Compound, Space group, System, Method, Remark, Result
amorphous indium gallium zinc oxide with an atomic ratio of In:Ga:Zn = 1:2:1, -, "Ga atom (neighbours O at 1.81, 1.86 and 1.92 Å; H at 1.55 Å; nearest metal Zn at 2.99 Å; 1.55 Å from the defect) at an O vacancy holding one H (charge -1; as H on metal; the missing O was bonded to 3 In and 1 Ga; nearest metals Ga at 2.3 Å, In at 2.3 Å, In at 2.4 Å, In at 2.5 Å and Zn at 3.1 Å)", DFT-r2SCAN, "not checked against measurements; a learned potential made the glass; it may ionize in a larger cell; metals trap two of the electrons, and in HSE06 such forms are almost never as stable as charge +1; includes a lasting rearrangement of the glass; without the cell's charged background, about 0.2 eV higher per unit of positive charge; with the core hole its sign may differ", initial-state Ga 1s binding-energy shift (relative to its element's mean in the defect-free film) 0.10 eV; initial-state Ga 1s binding-energy shift (relative to the same atom without the defect) -0.11 eV
diamond cubic Si, -, "Sb_Si–C_i, charge 0, spin 1/2, about Cs symmetry, nucleus: Sb with 4 Si at 2.57 to 2.67 Å, part of the defect, 3.29 Å from the atom with the most spin", PBEsol on HSE06 geometries, the isotropic part lacks core polarization; in a test radical the isotropic part was over 25% off the all-electron value, isotropic ¹²¹Sb hyperfine coupling a 466 MHz; axial ¹²¹Sb hyperfine coupling b (A∥ = a + 2b) -10.8 MHz
single H substituting for one O in amorphous In–Zn oxide of composition In:Zn = 1:3, -, "site average, EF at the conduction-band edge, referenced to ½O2 and ½H2", DFT-HSE06, a learned potential made the glass; not checked against measurements, formation energy (charge +1) 2.85 eV
clean copper (100) surface, -, "ordered monolayer of the carboxylic acid C11H5F17O2 (R-COOH → RCOO* + ½ H2, R = 1H,1H,2H,2H-perfluorodecyl), Γ = 2.63 molecules nm⁻², 1/cell", rev-vdW-DF2, not checked against measurements, "reaction energy per molecule (from the uncoated surface and the gas, negative if favourable) -1.54 eV; reaction energy per area (from the uncoated surface and the gas, negative if favourable) -4.1 eV/nm²; work function of the uncoated surface 4.81 eV"
hexagonal Sc5 Sn3, "P63/mcm, #193", r2SCAN-optimized geometry, HSE06 + Boltzmann transport with a constant mean free path, not checked against measurements, "transverse orbital magnetoresistance Δρ/ρ (averaged over three axes, with field times mean free path at 100 T nm) 2.0 %; transverse orbital magnetoresistance Δρ/ρ (averaged over three axes, with field times mean free path at 1000 T nm) 56 %; longitudinal orbital magnetoresistance Δρ/ρ (averaged over three axes, with field times mean free path at 100 T nm) 0.75 %; longitudinal orbital magnetoresistance Δρ/ρ (averaged over three axes, with field times mean free path at 1000 T nm) 18 %"
cleavage of the Ge–Ge bond in the Ge cluster model Ge(GeH3)F2-GeH3 by aqueous OH⁻, -, "3 added explicit waters, c(etchant) = 1 mol/L, along the associative path", ωB97M-V/SMD//B3LYP-D4, this method missed its lab check, electronic energy of the reactant complex relative to the separated reactants -28.2 kJ/mol; electronic energy of the first intermediate relative to the separated reactants (adduct) -114.1 kJ/mol; electronic energy of the second intermediate relative to the separated reactants (with the bond broken and a new group on the center) -17.0 kJ/mol; electronic energy of the third transition state relative to the separated reactants (H transfer) 18.3 kJ/mol; electronic energy of the product complex relative to the separated reactants -120.1 kJ/mol
a-Ga2O3:H_i, -, "Δμ = 0 relative to ½H2, EF = CBM, sample 7 with 180 atoms", DFT-r2SCAN, "a learned potential made the glass; the activation energy is too high, to judge by measurements", lowest formation energy plus long-range migration barrier (charge +1) 0.78 eV
gaseous GaHI2, -, name: hydridodiiodogallium, CCSD(T)//ωB97X-D3(BJ), not checked against measurements, adiabatic ionization energy 9.30 eV; adiabatic electron affinity 1.56 eV